With r2SCAN+rVV10, we obtain for SnAg<sub>2</sub>BaSe<sub>4</sub> in Ama2, No. 40 a pressure coefficient of the band gap dE_g/dP of 33.8 meV/GPa, a computed dE_g/d ln V of -1.30 eV, a computed derivative of the smallest direct gap with respect to ln V of -2.20 eV and a bulk modulus under hydrostatic loading of 38.5 GPa.

With r2SCAN+rVV10, we obtain for 6H-CdI<sub>2</sub> in P3m1, No. 156 a pressure coefficient of the band gap dE_g/dP of -67.8 meV/GPa, a computed dE_g/d ln V of 1.17 eV, a computed derivative of the smallest direct gap with respect to ln V of 0.97 eV and a bulk modulus under hydrostatic loading of 17.3 GPa. Experimentally, CdI2 (phase not stated) has a bulk modulus of 17.4 GPa.

With DFT (r2SCAN), we obtain for Ni2In-type SrF2 in P63/mmc a pressure coefficient of the band gap dE_g/dP of 87.2 meV/GPa, a computed dE_g/d ln V of -5.79 eV, a computed derivative of the smallest direct gap with respect to ln V of -5.79 eV and a bulk modulus under hydrostatic loading of 66.4 GPa. In experiments on SrF2 (fluorite, Fm-3m), the bulk modulus is 69.87 GPa (single crystal, from stiffness constants).

With DFT (r2SCAN), we obtain for IrInCa<sub>2</sub>O<sub>6</sub> in P2<sub>1</sub>/c, No. 14 a pressure coefficient of the band gap dE_g/dP of -7.2 meV/GPa, a computed dE_g/d ln V of 1.17 eV, a computed derivative of the smallest direct gap with respect to ln V of 1.12 eV, a volume scaling exponent of the magnetic moment of 0.22 and a bulk modulus under hydrostatic loading of 161 GPa.

With r2SCAN+rVV10, we obtain for C<sub>4</sub>H<sub>5</sub>CoN<sub>9</sub> in P2<sub>1</sub>/c, No. 14 a pressure coefficient of the band gap dE_g/dP of -39.6 meV/GPa, a computed dE_g/d ln V of 0.97 eV, a computed derivative of the smallest direct gap with respect to ln V of 0.94 eV, a volume scaling exponent of the magnetic moment of -0.05 and a bulk modulus under hydrostatic loading of 24.5 GPa.

With DFT (r2SCAN), we obtain for CuBiOS in P4/nmm, No. 129 a pressure coefficient of the band gap dE_g/dP of 45.9 meV/GPa, a computed dE_g/d ln V of -4.30 eV, a computed derivative of the smallest direct gap with respect to ln V of -5.62 eV and a bulk modulus under hydrostatic loading of 93.5 GPa.

With r2SCAN+rVV10, we obtain for SnBa<sub>2</sub>AsP in P2<sub>1</sub>/m, No. 11 a pressure coefficient of the band gap dE_g/dP of 47.8 meV/GPa, a computed dE_g/d ln V of -1.62 eV, a computed derivative of the smallest direct gap with respect to ln V of -1.79 eV and a bulk modulus under hydrostatic loading of 33.8 GPa.

With DFT (r2SCAN), we obtain for Cs3ZnH5 in I4/mcm a pressure coefficient of the band gap dE_g/dP of -152 meV/GPa, a computed dE_g/d ln V of 2.06 eV, a computed derivative of the smallest direct gap with respect to ln V of 2.06 eV and a bulk modulus under hydrostatic loading of 13.5 GPa.

Calculations on NiAu<sub>2</sub>(CN)<sub>8</sub>·8H<sub>2</sub>O in P-1, No. 2 with r2SCAN+rVV10 yield a pressure coefficient of the band gap dE_g/dP of -75.4 meV/GPa, a computed dE_g/d ln V of 1.30 eV, a computed derivative of the smallest direct gap with respect to ln V of 1.30 eV, a volume scaling exponent of the magnetic moment of -0.03 and a bulk modulus under hydrostatic loading of 17.3 GPa.

Calculations on VCrSe<sub>3</sub> in P2<sub>1</sub>/m, No. 11 with DFT (r2SCAN) yield a pressure coefficient of the band gap dE_g/dP of -13.3 meV/GPa, a computed dE_g/d ln V of 0.77 eV, a computed derivative of the smallest direct gap with respect to ln V of -0.71 eV, a volume scaling exponent of the magnetic moment of 0.41 and a bulk modulus under hydrostatic loading of 58.4 GPa.

With r2SCAN+rVV10, we obtain for C<sub>4</sub>H<sub>8</sub>Br<sub>2</sub>O<sub>2</sub>Zn in P2<sub>1</sub>/c, No. 14 a pressure coefficient of the band gap dE_g/dP of 13.5 meV/GPa, a computed dE_g/d ln V of -0.18 eV and a bulk modulus under hydrostatic loading of 13.6 GPa.

Calculations on Sn<sub>2</sub>Se<sub>3</sub>S in Pmn2<sub>1</sub>, No. 31 with r2SCAN+rVV10 yield a pressure coefficient of the band gap dE_g/dP of -86.4 meV/GPa, a computed dE_g/d ln V of 2.11 eV, a computed derivative of the smallest direct gap with respect to ln V of 1.56 eV and a bulk modulus under hydrostatic loading of 24.5 GPa.

Calculations on Al<sub>2</sub>GaTe<sub>3</sub> in C2/m, No. 12 with r2SCAN+rVV10 yield a pressure coefficient of the band gap dE_g/dP of -177 meV/GPa, a computed dE_g/d ln V of 3.29 eV, a computed derivative of the smallest direct gap with respect to ln V of 2.32 eV and a bulk modulus under hydrostatic loading of 18.6 GPa.

With DFT (r2SCAN), we obtain for Al<sub>22</sub>Mg<sub>7</sub>O<sub>40</sub> in Cm, No. 8 a pressure coefficient of the band gap dE_g/dP of 40.3 meV/GPa, a computed dE_g/d ln V of -8.20 eV, a computed derivative of the smallest direct gap with respect to ln V of -8.15 eV and a bulk modulus under hydrostatic loading of 204 GPa.

Calculations on Cs2K5O2Br3 in I4/mmm with r2SCAN+rVV10 yield a pressure coefficient of the band gap dE_g/dP of 68.7 meV/GPa, a computed dE_g/d ln V of -1.27 eV, a computed derivative of the smallest direct gap with respect to ln V of -1.27 eV and a bulk modulus under hydrostatic loading of 18.4 GPa.

Calculations on Zn<sub>2</sub>BaP<sub>2</sub> in Pnma, No. 62 with DFT (r2SCAN) yield a pressure coefficient of the band gap dE_g/dP of -37.4 meV/GPa, a computed dE_g/d ln V of 2.51 eV, a computed derivative of the smallest direct gap with respect to ln V of 2.51 eV and a bulk modulus under hydrostatic loading of 67.0 GPa.

Calculations on hexagonal InMnO<sub>3</sub> in P6<sub>3</sub>cm, No. 185 with r2SCAN+U yield a pressure coefficient of the band gap dE_g/dP of 7.7 meV/GPa, a computed dE_g/d ln V of -1.42 eV, a computed derivative of the smallest direct gap with respect to ln V of -1.42 eV, a volume scaling exponent of the magnetic moment of 0.33 and a bulk modulus under hydrostatic loading of 184 GPa.

Calculations on VPdF<sub>6</sub> in P-1, No. 2 with r2SCAN+U yield a pressure coefficient of the band gap dE_g/dP of -9.9 meV/GPa, a computed dE_g/d ln V of 0.28 eV, a computed derivative of the smallest direct gap with respect to ln V of -0.03 eV, a volume scaling exponent of the magnetic moment of 0.00 and a bulk modulus under hydrostatic loading of 27.8 GPa.

With DFT (r2SCAN), we obtain for Sr2InRhO6 in P21/c a pressure coefficient of the band gap dE_g/dP of -6.9 meV/GPa, a computed dE_g/d ln V of 1.05 eV, a computed derivative of the smallest direct gap with respect to ln V of 0.93 eV, a volume scaling exponent of the magnetic moment of 0.25 and a bulk modulus under hydrostatic loading of 152 GPa.

Calculations on Na<sub>3</sub>B<sub>6</sub>O<sub>10</sub>Br in Pnma, No. 62 with DFT (r2SCAN) yield a pressure coefficient of the band gap dE_g/dP of 62.5 meV/GPa, a computed dE_g/d ln V of -2.65 eV, a computed derivative of the smallest direct gap with respect to ln V of -2.65 eV and a bulk modulus under hydrostatic loading of 42.4 GPa.

Calculations on chalcopyrite AlInAs<sub>2</sub> with r2SCAN+rVV10 yield a pressure coefficient of the band gap dE_g/dP of 98.5 meV/GPa, a computed dE_g/d ln V of -6.77 eV, a computed derivative of the smallest direct gap with respect to ln V of -6.77 eV and a bulk modulus under hydrostatic loading of 68.7 GPa.

Calculations on PtPS in Pbcn, No. 60 with r2SCAN+rVV10 yield a pressure coefficient of the band gap dE_g/dP of -61.2 meV/GPa, a computed dE_g/d ln V of 2.94 eV, a computed derivative of the smallest direct gap with respect to ln V of 3.42 eV and a bulk modulus under hydrostatic loading of 48.0 GPa.

With DFT (r2SCAN), we obtain for Zn<sub>2</sub>GeSe<sub>4</sub> in I-4, No. 82 a pressure coefficient of the band gap dE_g/dP of 48.3 meV/GPa, a computed dE_g/d ln V of -2.14 eV, a computed derivative of the smallest direct gap with respect to ln V of -2.14 eV and a bulk modulus under hydrostatic loading of 44.4 GPa.

With r2SCAN+U, we obtain for DyCrO4 in I4122 (remark: 4f levels left out; 4f moments left out) a pressure coefficient of the band gap dE_g/dP of 1.9 meV/GPa, a computed dE_g/d ln V of -0.27 eV, a computed derivative of the smallest direct gap with respect to ln V of 0.19 eV, a volume scaling exponent of the magnetic moment of 0.38 and a bulk modulus under hydrostatic loading of 141 GPa.